| crystal | space group | case | measured | functional | remark | result |
|---|---|---|---|---|---|---|
| CaGe2 | No. 164 | (11-20) facet, 10.1 Å thick film | - | DFT-PBE | - | surface energy 0.7 J/m2 |
| wurtzite SnC | - | (10-10) facet, hydrogen-terminated film, 15.4 Å thick | - | PBE+D3 | doubtful: it includes the strain energy of another functional's geometry | surface energy relative to the bulk and H2 molecules -0.017 J/m² |
| HfSiO4 | No. 65 | (010) facet, 13.0 Å thick film | - | DFT-PBEsol | - | electron affinity 5.7 eV |
| Mo2S2SeTe | No. 156 | neutral missing S atom (VS) (site 2 of 2), relative to the pure elements, supercell of 24 atoms | - | PBE+D3(BJ) | - | defect formation energy 3.6 eV |
| MoW3Se4Te3S | No. 6 | - | - | HSEsol | doubtful: it includes the strain energy of another functional's geometry | energy of mixing from W3MoSe4Te4 and W3MoSe4S4 in the Pm structure 16.07 meV/atom |
| Sn2Ni3Sb2 | No. 12 | (001) facet, 15.3 Å thick film | - | vdW-DF-cx | - | density of states within about 0.2 eV of the Fermi level 0.511 states/eV per atom |
| CuAu-ordered GaP0.5As0.5 | - | - | - | DFT-PBEsol | - | lattice constant a 3.923 Å; lattice constant c 5.545 Å |
| MgCu2-type V2Zr | - | neutral antisite vanadium on the Zr sublattice, in the vanadium-rich limit, using a cell of 24 atoms | - | DFT-r2SCAN | - | defect formation energy 0.6 eV |
| Heusler VMn2Al | Fm-3m | (110) surface, 8.1 Å film | - | DFT-r2SCAN | doubtful | net moment 1.0 μB/atom |
| Hf3ZrN4 | Imm2 | - | - | MACE-MPA-0 (machine-learned potential) | - | lowest optical phonon at the zone centre (negative if imaginary) 115.5 cm⁻¹ |
| ZnNa6Se4 | No. 186 | - | - | DFT-r2SCAN | - | energy of formation -1.2 eV/atom |
| perovskite MgGeO3 | No. 62 | - | bulk modulus = 229 GPa (perovskite) | rigid-ion Morse (force field) | - | bulk modulus 219 GPa |
| NiPd | No. 12 | neutral missing Pd atom (VPd) (next to 10 Ni and 2 Pd), periodic cell with 24 atoms | - | DFT-r2SCAN | - | density of states within about 0.4 eV of the Fermi level 0.959 states/eV per atom; spin polarisation near the Fermi level -64.88 %; net spin moment of the cell 13.15 μB; largest spin moment on one atom 1.032 μB |
| CsH2PO4 | P21/m | neutral Cs vacancy, 32-atom cell | - | DFT-PBEsol | - | mean outward shift of the defect site's first shell of neighbours -0.016 Å; largest shift of a host atom 0.231 Å |
| WGeSi | No. 107 | (110) facet, 4.6 Å thick film | - | DFT-PBE | - | mean distance to the nearest neighbour 2.542 Å; distance between the film's outermost nuclei 3.032 Å; shortest distance between two atoms 2.492 Å |
| ordered WSe1.5S0.5 | No. 8 | two-dimensional structure, number of layers: 1 | - | PBE+D3(BJ) | - | energy of formation -0.5 eV/atom |